Calculated properties

gas-phase dissociative ionization e⁻ + Si(vinyl)F2 → Si(vinyl)F⁺ + F + 2 e⁻ / ωB97M-V//ωB97X-D3(BJ) (remark: not checked against measurements) / thermochemical threshold at 0 K 13.62 eV
gaseous TiCl4(AsH3) / PBE0-D3(BJ) / permanent electric dipole moment 3.54 D / energy of the highest occupied molecular orbital -8.19 eV / calculated HOMO-LUMO separation 4.68 eV / zero-point vibrational energy (ZPVE) 78.3 kJ/mol / standard molar entropy at 298 K 441 J/(mol K) / harmonic IR peak position of the most intense band 476 1/cm
Pca2₁ HfO2 with 25% Sn on the cation sites, unstressed, one Hf24Sn8O64 SQS, uniform polarization inversion, polar → tetragonal → reversed polar / r2SCAN+rVV10 (remark: not checked against measurements; the tetragonal structure is distorted) / polarisation switching barrier 64.8 meV per formula unit / total energy change on polarization reversal with the dopant configuration frozen -0.7 meV per formula unit / P_s = ΔP/2 along the c axis 44.7 μC cm⁻²
polar o-phase (Pca21) HfO2 (011) film with 8 layers of metal ions and vacuum on both sides, 2 adsorbed H2O per face in a 37 Å² cell, negative face given 1 H⁺ taken from the positive face, polar direction c / r2SCAN+rVV10 (remark: not checked against measurements) / cation layer 1–2 spacing (numbering from the +P face) 1.682 Å / cation layer 2–3 spacing (numbering from the +P face) 1.828 Å / cation layer 3–4 spacing (numbering from the +P face) 1.763 Å / cation layer 4–5 spacing (numbering from the +P face) 1.784 Å / cation layer 5–6 spacing (numbering from the +P face) 1.772 Å / cation layer 6–7 spacing (numbering from the +P face) 1.795 Å
Ti(C2H4)Br3 adspecies on the Al termination of Al3Ti(110) / optB88-vdW//rev-vdW-DF2 (remark: the same calculation in rev-vdW-DF2 missed its lab check) / ΔE_f [Ti(s), HBr(g), CH4(g), H2(g) reference] -4.26 eV
SiMe3Cl adsorbed on hydroxylated bixbyite In2O3(111), with 3.4 bridging OH per nm², adsorbed as the whole molecule, 0.56 per square nanometre / r2SCAN+rVV10 (remark: at best metastable, as a reacted form is lower in r2SCAN+rVV10) / net Bader charge of the adsorbate 0.02 e / adsorption-induced vacuum level shift -0.37 eV
gaseous As(OEt)2, name: diethoxoarsenic / ωB97X-D3(BJ) / As–O distance (center to ligand) 1.776 Å / O-As-O bond angle 100 deg
CaSi (space group Cmcm), complex of one Si atom on an Ca site and one Ca vacancy / RPBE (remark: not checked against measurements) / association energy for Ca vacancy and Si on Ca's site (positive means attraction) 0.16 eV